Ti₅Ru₄Ga [P4/mmm] / r²SCAN / average QTAIM charge of Ti: 1.38 e / average QTAIM charge of Ru: -1.47 e / average QTAIM charge of Ga: -1.00 e
FrLiCdSe₂ [I4̄m2] / r2SCAN+rVV10 / average QTAIM charge of Fr: 0.80 e / average QTAIM charge of Li: 0.88 e / average QTAIM charge of Cd: 0.67 e / average QTAIM charge of Se: -1.18 e
Cs2HfBr4Cl2 [C2/m] / r2SCAN+rVV10 / average QTAIM charge of Cs: 0.87 e / average QTAIM charge of Hf: 2.39 e / average QTAIM charge of Br: -0.67 e / average QTAIM charge of Cl: -0.71 e
Dy8CoGa3 [P63mc] / r²SCAN / average QTAIM charge of Dy: 1.12 e / average QTAIM charge of Co: -2.55 e / average QTAIM charge of Ga: -2.14 e
BaMg2PtGa [P4/mmm] / r²SCAN / average QTAIM charge of Ba: 0.95 e / average QTAIM charge of Mg: 1.30 e / average QTAIM charge of Pt: -3.44 e / average QTAIM charge of Ga: -0.10 e
Rb3CrF6 [Fm-3m] / r2SCAN+U / average QTAIM charge of Rb: 0.91 e / average QTAIM charge of Cr: 2.04 e / average QTAIM charge of F: -0.80 e
Sr₃Ca₅Mn₃Fe₅O₂₄ [P1] / r2SCAN+U / average QTAIM charge of Sr: 1.61 e / average QTAIM charge of Ca: 1.62 e / average QTAIM charge of Mn: 1.99 e / average QTAIM charge of Fe: 1.97 e / average QTAIM charge of O: -1.20 e
Y3Ru2Ga9 [Immm] / r²SCAN / average QTAIM charge of Y: 1.61 e / average QTAIM charge of Ru: -0.87 e / average QTAIM charge of Ga: -0.34 e
Ag₂PdBr₈ [C2/m] / r2SCAN+rVV10 / average QTAIM charge of Ag: 0.54 e / average QTAIM charge of Pd: 0.71 e / average QTAIM charge of Br: -0.22 e
TlCO3 [R-3] / r²SCAN / average QTAIM charge of Tl: 1.32 e / average QTAIM charge of C: 2.35 e / average QTAIM charge of O: -1.23 e
Ca₃Mo₂Si₃O₁₂ [Ia3̄d] / r2SCAN+U / average QTAIM charge of Ca: 1.63 e / average QTAIM charge of Mo: 2.01 e / average QTAIM charge of Si: 3.30 e / average QTAIM charge of O: -1.57 e
Ba₁₂Ga₇O [R3̄] / r²SCAN / average QTAIM charge of Ba: 1.02 e / average QTAIM charge of Ga: -1.43 e / average QTAIM charge of O: -1.49 e
W₃(PO₄)₂(P₂O₇)₃ [P3̄c1] / r2SCAN+rVV10 / average QTAIM charge of W: 3.26 e / average QTAIM charge of P: 3.85 e / average QTAIM charge of O: -1.40 e
Sr₂CoSbO₆ [I4/mmm] / r2SCAN+U / average QTAIM charge of Sr: 1.64 e / average QTAIM charge of Co: 1.81 e / average QTAIM charge of Sb: 3.07 e / average QTAIM charge of O: -1.36 e
Bi₁₂AlO₂₀ [I23] / r²SCAN / average QTAIM charge of Bi: 1.90 e / average QTAIM charge of Al: 2.54 e / average QTAIM charge of O: -1.27 e
C₁₁H₁₉NO₆ [P1̄] / r2SCAN+rVV10 / average QTAIM charge of C: 0.49 e / average QTAIM charge of H: 0.18 e / average QTAIM charge of O: -1.27 e / average QTAIM charge of N: -1.15 e